Computed values

Calculations on an O atom (neighbours Ga at 1.78 Å (which has 4 O), Zn at 1.98 Å (4 O), In at 2.08 Å (6 O); 3.25 Å from the defect) at an O vacancy holding one H (charge -1; as H on metal; the missing O was bonded to 2 Ga and 2 Zn; nearest metals Zn at 1.3 Å, Zn at 1.6 Å, Ga at 2.3 Å, In at 2.8 Å and Ga at 3.2 Å) in amorphous InGaZnO4 (cooled at 3 K/ps) with HSE06 on r2SCAN geometries (remark: such values missed their lab check; a learned potential made the glass; it may ionize in a larger cell; metals trap two of the electrons, and in HSE06 such forms are almost never as stable as charge +1) yield a ¹⁷O QCC (C_Q) of 5.01 MHz and an asymmetry parameter η of the electric field gradient tensor of 0.49.